Computed values

With LDA, we obtain for a parallel bilayer of CdI2-type ZnCl2 on H-MoTe2 in AbA CaB stacking (sites lettered from the bottom, anions in capitals, strained to a common lattice) (remark: not checked against measurements) a total energy relative to the AbA BcA stacking configuration of 14.21 meV per unit cell, a vertical distance between the nearest atomic planes of adjacent layers of 3.360 Å, a dipole potential step (upper vacuum relative to lower vacuum) of 160.4 mV, a rigid-layer shear (C) mode frequency of 11.7 1/cm and a layer-breathing mode (LBM) frequency for rigid layers of 27.6 1/cm. Calculations on the reaction Ta(NH3)Br2* → Ta(NH2)Br2* + H* on N-terminated ε-TaN(10-11) with optB88-vdW//rev-vdW-DF2 (remark: the same calculation in rev-vdW-DF2 missed its lab check) yield a reaction barrier measured from the adsorbed reactant of 0.91 eV. With ωB97M-V/C-PCM//B3LYP-D4, we obtain for the reaction of HF with WO2(OH)–OWO2OH (model compound for WO3) that cleaves the W–O linkage in aqueous solution (3 further explicit waters, etchant at 1 mol/L, a path on which the metal first binds the new group) (remark: this method missed its lab check; includes the metal's uptake of water; the metal may hold too few waters; forms with a further bridge, which can be much lower, were left out) a free energy of the pre-reaction complex with respect to the isolated reactants at 25 °C of -24.9 kJ mol⁻¹, a Gibbs free energy of the intermediate (bond intact, new non-water ligand on the metal) relative to the separated reactants at 25 °C of -71.9 kJ mol⁻¹, a relative free energy of TS2 at 25 °C (W-O cleavage, separated reactants taken as zero) of -18.9 kJ mol⁻¹ and a ΔG_PC relative to isolated reactants (T = 25 °C) of -12.2 kJ mol⁻¹. With RPBE on r2SCAN+rVV10 geometries, we obtain for a shorted capacitor of polar (Pca21) Hf0.5Zr0.5O2 (111) between Ru(0001) electrodes (6 cation planes thick, ordered alloy, hcp Ru strained to fit the film, abrupt single-domain model, polarization counted from cubic fluorite, with 1/4 O removed for each outermost cation at its top interface, at the bottom electrode) (remark: the same calculation in r2SCAN+rVV10 missed its lab check; includes any change in the interface's bonding) a change in electron Schottky barrier height on polarization reversal (P away from minus toward the electrode) of -0.21 eV. Calculations on Pt in an interstitial position (Pt_i) in nickel disilicide (NiSi2) in Fm-3m with RPBE + defect scattering theory (remark: not checked against measurements; the real crystal may never be dilute in its defects) yield a Δρ_0/c in the dilute limit of 21.3 μΩ cm per at.%. With r²SCAN, we obtain for interstitial Mg in WC in P-6m2 (remark: not checked against measurements) a solution energy of Mg relative to bulk Mg of 8.83 eV. With rev-vdW-DF2, we obtain for the reaction N2H4* → 2 NH2* on Ir(111) precovered with 1.2 (MeCp) per nm² (1.61 nm² cell) (remark: this method missed its lab check on clean surfaces' barriers; any barrier to entering the layer is left out) an apparent activation barrier, referenced to the gas-phase reactant of -1.13 eV. With r2SCAN+rVV10, we obtain for a gain peak (mostly the symmetric N-H stretch of NH2 bonded to Al) in the infrared difference spectrum (after less before, reacting groups only, field normal to the surface, 20 cm-1 line width) of the step N-H* + Hf(NEtMe)4 → N-Hf(NEtMe)3* + HNEtMe on AlN(10-10), with one NH2 on each top Al and one H on each top N (0.9 nm² cell) (remark: not checked against measurements; noisy force constants; the product may have lower forms) an IR intensity gained per cell (single-line equivalent at equal height) of 5.8 km/mol. Calculations on anti-site disordering in palladium monosilicide (PdSi) in Pnma (long-range order parameter 0.75, where 1 is ordered and 0 random) with LDA on PBEsol geometries (remark: a cell changed shape, which a film might not allow) yield an electronic density of states at the Fermi energy, N(E_F) of 0.30 states/(eV atom) and an E − E_perfect per atom of 0.155 eV/atom. With ωB97M-V//ωB97X-D3(BJ), we obtain for the gas-phase dissociative ionization e⁻ + InH2Ph → InHPh⁺ + H + 2 e⁻ (remark: not checked against measurements) a thermochemical threshold E_th(0 K) of 9.21 eV. With PBEsol + Boltzmann transport with a constant relaxation time, we obtain for B20 GaPt (r2SCAN structure) (remark: the same calculation in r2SCAN missed its lab check on Hall coefficients for a constant mean free path) an ordinary R_H (295 K, B → 0) of 8.23 ×10⁻¹⁰ m³/C. Calculations on an Ag dopant on a Ti site (Ag_Ti) in rutile titanium dioxide in P4_2/mnm with DD-RSH-CAM yield a zero-phonon transition energy for hole capture by the q = -3 defect of 2.15 eV, a reorganization energy for hole capture by the q = -3 defect of 0.96 eV, a mean phonon energy of the q → q + 1 hole-capture transition with q = -3 of 77 meV, a lower bound to the Huang-Rhys S factor for hole capture at a centre in charge state -3 of 12.5, a classical hole capture barrier (q = -3) of 0.37 eV and a luminescence band maximum for radiative capture of a hole by the defect with charge -3 of 1.19 eV.